Simulation summary

| Crystal | Space group | Method | Result |
|---|---|---|---|
| C$_6$H$_7$BrO$_4$ | P2$_1$ | r2SCAN + spin-orbit coupling | valence-band spin splitting Δ$_v$ 20 meV; magnitude of the conduction-band spin splitting 1 meV |
| Y$_6$CoZn$_5$ | Immm | r2SCAN | 11 component of the elastic stiffness tensor in Voigt notation 123 GPa; 12 component of the elastic stiffness tensor in Voigt notation 48.5 GPa; 13 component of the elastic stiffness tensor in Voigt notation 26.2 GPa; 22 component of the elastic stiffness tensor in Voigt notation 103 GPa; 23 component of the elastic stiffness tensor in Voigt notation 46.5 GPa; 33 component of the elastic stiffness tensor in Voigt notation 123 GPa |
| Ag$_4$Zn | I4/m | r2SCAN | real permittivity ε′ at 633 nm -18; optical dielectric constant (imaginary part, 633 nm) 1.7 |
| Sr$_9$Ge$_3$N$_2$ | P$\bar{3}$m1 | r2SCAN | volume 29.3 A^3/atom |
| YAgS$_2$ | Pnma | r2SCAN shifted to the HSE06 gap | optical absorption edge at 1 μm⁻¹ (direct transitions only) 3.31 eV; theoretical absorption threshold measured from the band-gap energy 0.15 eV; optical absorption edge at 10 μm⁻¹ (direct transitions only) 3.73 eV; direct optical absorption coefficient α at λ = 589 nm 0.00 per μm; ideal solar cell efficiency for a 0.5 μm thick absorber with direct absorption only 2.3 % |
| La3CoIn3Ge2 | P-62m | r2SCAN | volume 24.4 A^3/atom |
| CsNa$_3$Pb$_4$Br$_{12}$ | Im$\bar{3}$ | r2SCAN+rVV10 | average Bader charge of Cs 0.87 e; average Bader charge of Na 0.89 e; average Bader charge of Pb 1.21 e; average Bader charge of Br -0.70 e |
| Tl$_2$Zn$_3$Cl$_8$ | C2/m | r2SCAN+rVV10 | theoretical electronic band gap 4.36 eV |